Simulation summary

With r2SCAN + Landauer transport, we obtain for the Σ5 (110)/(7-10)[001] asymmetric tilt grain boundary in fcc Ir (remark: this method missed its lab check; may not be converged) an area-specific resistance of 0.683 fΩ m², a R̄ (incident from (110) grain) of 57.8 %, a R̄ (incident from (7-10) grain) of 58.2 % and a Landauer conductance per unit area of 0.8490 ×10¹⁵ S/m².

With LAK + Landauer transport, we obtain for the asymmetric 60° grain boundary (3 1 -12)/(0 0 1) in D023 Al3Zr (remark: the same calculation in r2SCAN missed its lab check on pure metals' clean boundaries) an area-specific resistance of 3.68 fΩ m², a R̄ (incident from (3 1 -12) grain) of 60.9 %, a R̄ (incident from (0 0 1) grain) of 49.8 % and a Landauer conductance per unit area of 0.1504 ×10¹⁵ S/m².

With PBEsol + Landauer transport, we obtain for the fcc Cu(111)/S/fcc Cu(111) junction with 12 S atoms per nm² (written bottom/top, close-packed rows ∥, the two leads aligned with each other) (remark: the same calculation in r2SCAN missed its lab check on sharp joins of pure metals; an idealized interface) an area-specific resistance of 3.68 fΩ m², a mean electron reflectivity of 80.4 % and a Landauer conductance per unit area of 0.2184 ×10¹⁵ S/m².

Calculations on the Σ3(77-2)/(1 1 10)[1-10] asymmetric tilt GB in bcc W with PBEsol + Landauer transport (remark: the same calculation in r2SCAN missed its lab check) yield an area-specific resistance of 1.48 fΩ m², a R̄ (incident from (77-2) grain) of 56.4 %, a R̄ (incident from (1 1 10) grain) of 59.5 % and a Landauer conductance per unit area of 0.3914 ×10¹⁵ S/m².

Calculations on the Σ31 (7-32)[11-2] symmetric tilt grain boundary in rock-salt TiN with PBEsol + Landauer transport (remark: the same calculation in r2SCAN missed its lab check on pure metals' clean boundaries) yield an area-specific resistance of 1.63 fΩ m², a mean electron reflectivity of 66.9 % and a Landauer conductance per unit area of 0.4114 ×10¹⁵ S/m².

With r2SCAN + Landauer transport, we obtain for the [1-100] symmetric tilt grain boundary with boundary plane (1 1 -2 11) in hcp Ru (remark: this method missed its lab check; may not be converged) an area-specific resistance of 0.698 fΩ m², a mean electron reflectivity of 54.7 % and a Landauer conductance per unit area of 0.7839 ×10¹⁵ S/m².

With PBEsol + Landauer transport, we obtain for the Σ3 (44-5)/(-2-27)[1-10] asymmetric tilt grain boundary in bcc Mo (remark: the same calculation in r2SCAN missed its lab check) an area-specific resistance of 0.682 fΩ m², a R̄ (incident from (44-5) grain) of 45.9 %, a R̄ (incident from (-2-27) grain) of 46.4 % and a Landauer conductance per unit area of 0.6769 ×10¹⁵ S/m².

Calculations on the (021) twin in C54-type TiSi2 (with a the shortest axis and c the longest) with PBEsol + Landauer transport (remark: the same calculation in r2SCAN missed its lab check on pure metals' clean boundaries) yield an area-specific resistance of 2.26 fΩ m², a mean electron reflectivity of 58.0 % and a Landauer conductance per unit area of 0.2570 ×10¹⁵ S/m².

Calculations on the Σ5 (001) twist grain boundary in L12 Al3Sc with r2SCAN + Landauer transport (remark: this method missed its lab check on pure metals' clean boundaries) yield an area-specific resistance of 1.80 fΩ m², a mean electron reflectivity of 51.0 % and a Landauer conductance per unit area of 0.2842 ×10¹⁵ S/m².

Calculations on the Σ51 (117)[1-10] symmetric tilt grain boundary in CsCl-type NiAl with LAK + Landauer transport (remark: the same calculation in r2SCAN missed its lab check on pure metals' clean boundaries) yield an area-specific resistance of 0.524 fΩ m², a mean electron reflectivity of 34.0 % and a Landauer conductance per unit area of 0.6489 ×10¹⁵ S/m².

With r2SCAN + Landauer transport, we obtain for the L12 Al3Sc(111) / C11b MoSi2(110) junction (lower crystal first, 4:7 ratio of surface cells, max. strain 1.8%, 10° between close-packed directions of adjacent crystals) (remark: this method missed its lab check on sharp joins of pure metals; an idealized interface; sensitive to the cell, as the crystal has few channels) an area-specific resistance of 9.22 fΩ m², a mean electron reflectivity (incidence from the lower Al3Sc) of 87.2 %, an average electron reflection probability on incidence from the upper MoSi2 of 39.5 % and a Landauer conductance per unit area of 0.06869 ×10¹⁵ S/m².

With LAK + Landauer transport, we obtain for the asymmetric 48.9° grain boundary (1 -4 0)/(-10 -2 7) (Σ51) in L12 Al3Lu (remark: the same calculation in r2SCAN missed its lab check on pure metals' clean boundaries; a form of nearly equal energy has another resistance) an area-specific resistance of 1.97 fΩ m², a R̄ (incident from (1 -4 0) grain) of 53.3 %, a R̄ (incident from (-10 -2 7) grain) of 52.4 % and a Landauer conductance per unit area of 0.2679 ×10¹⁵ S/m².

Calculations on the (30-35) twinning boundary in the WC-type phase of MoP with r2SCAN + Landauer transport (remark: this method missed its lab check on pure metals' clean boundaries) yield an area-specific resistance of 1.77 fΩ m², a mean electron reflectivity of 55.9 % and a Landauer conductance per unit area of 0.3154 ×10¹⁵ S/m².

With PBEsol + Landauer transport, we obtain for the molybdenum/tantalum/molybdenum junction (all body-centered cubic, (110) interfaces, 4 atomic layers of tantalum) (bottom-up layer order, up to 3.1% applied strain, close-packed rows parallel) (remark: the same calculation in r2SCAN missed its lab check on sharp joins of pure metals; an idealized interface) an area-specific resistance of 0.738 fΩ m², a mean electron reflectivity of 46.5 % and a Landauer conductance per unit area of 0.6296 ×10¹⁵ S/m².

Calculations on the RuAl(110)/N/RuAl(110) sandwich (CsCl-type RuAl, 7.9 N atoms per nm²) (bottom-up layer sequence, 0° between close-packed rows) with r2SCAN + Landauer transport (remark: this method missed its lab check on sharp joins of pure metals; an idealized interface; it has moments that may be an artifact; a lower structure may exist) yield an area-specific resistance of 1.66 fΩ m², a mean electron reflectivity of 69.2 % and a Landauer conductance per unit area of 0.4180 ×10¹⁵ S/m².

Calculations on the Σ3 (552)/(112)[1-10] asymmetric tilt grain boundary in CsCl-type RhAl with r2SCAN + Landauer transport (remark: this method missed its lab check on pure metals' clean boundaries) yield an area-specific resistance of 2.73 fΩ m², a R̄ (incident from (552) grain) of 53.0 %, a R̄ (incident from (112) grain) of 54.2 % and a Landauer conductance per unit area of 0.1963 ×10¹⁵ S/m².